Simulation summary

We ran r²SCAN on Rh8PbGe5Si2 in No. 1 (intermediate pair configuration) and found that its shortest distance between the two Pb atoms is 3.689 Å.
When V7PbAl4C4 in No. 187 (intermediate pair configuration) is calculated with GGA-PBEsol, the shortest distance between the two Pb atoms is 3.737 Å.
We ran HSE on Na7PbLi8S8 in No. 8 (intermediate pair configuration) and found that its shortest distance between the two Pb atoms is 3.053 Å.
We ran r²SCAN on Mg7PbGe4 in No. 8 (distant pair) and found that its shortest distance between the two Pb atoms is 3.692 Å.
When Ca10PbSb5 in No. 12 (short dopant–dopant distance) is calculated with r²SCAN, the shortest distance between the two Pb atoms is 4.167 Å.
We ran r²SCAN on Ru8PbB9 in No. 9 (intermediate pair configuration) and found that its shortest distance between the two Pb atoms is 4.146 Å.